Si, silicon vacancy adjacent to an interstitial lithium atom, charge +1, spin 1, about Cs symmetry, nucleus: Si with 4 Si at 2.36 to 2.37 Å, 3.68 Å from the atom with the most spin, mean of 2 alike
functional: DD-PBE0 on HSE06 geometries
remark: the isotropic part lacks core polarization
isotropic HFCC of ²⁹Si: -9.98 MHz
axial spin-dipolar term b of the ²⁹Si A-tensor (A∥ = a_iso + 2b): -2.44 MHz

4H-SiC, substitutional arsenic impurity at the silicon site adjacent to an interstitial oxygen atom, 4H polytype, charge 0, spin 1/2, on the quasi-cubic site of Si, about C1 symmetry, nucleus: Si with 4 C at 1.88 to 1.89 Å, 2.73 Å from the atom with the most spin
functional: r²SCAN on HSE06 geometries
remark: this charge is never the stable one; probably depends on the cell's size; rough, as it's sensitive to the k-mesh; the isotropic part lacks core polarization
isotropic HFCC of ²⁹Si: -24.0 MHz
axial spin-dipolar term b of the ²⁹Si A-tensor (A∥ = a_iso + 2b): -1.68 MHz

alpha-quartz SiO2, substitutional germanium impurity at the silicon site adjacent to an interstitial fluorine atom, charge 0, spin 1/2, about C1 symmetry, nucleus: Si with 4 O at 1.61 to 1.62 Å, 4.29 Å from the atom with the most spin
functional: DD-PBE0 on HSE06 geometries
remark: HSE06, which gave the structure, may spread the hole too far; the isotropic part lacks core polarization
isotropic HFCC of ²⁹Si: 0.92 MHz
axial spin-dipolar term b of the ²⁹Si A-tensor (A∥ = a_iso + 2b): -0.13 MHz

β-Si3N4 (P63/m), Al on Si's site, charge 0, spin 1/2, about Cs symmetry, nucleus: Si with 4 N at 1.72 to 1.74 Å, 4.31 Å from the atom with the most spin, mean of 2 alike
functional: HSE06
remark: the isotropic part lacks core polarization
isotropic HFCC of ²⁹Si: 1.27 MHz
axial spin-dipolar term b of the ²⁹Si A-tensor (A∥ = a_iso + 2b): -0.15 MHz

Si2N2O (Cmc2_1, No. 36), substitutional phosphorus impurity at the silicon site adjacent to an interstitial hydrogen atom, charge -1, spin 1/2, about C1 symmetry, nucleus: Si with 3 N at 1.64 to 1.75 Å and 1 O at 1.65 Å, 4.1 Å from the atom with the most spin
functional: r²SCAN on HSE06 geometries
remark: this charge is never the stable one; the isotropic part lacks core polarization
isotropic HFCC of ²⁹Si: -9.04 MHz
axial spin-dipolar term b of the ²⁹Si A-tensor (A∥ = a_iso + 2b): -1.26 MHz